DFT results

[PET-OMat-S (machine-learned potential)] PtSnS₄, isolated sheet, +1% biaxial strain in its plane: ΔE vs. the undeformed cell = 2.269 meV atom⁻¹, mean normal membrane stress (tension positive) = 0.936 N/m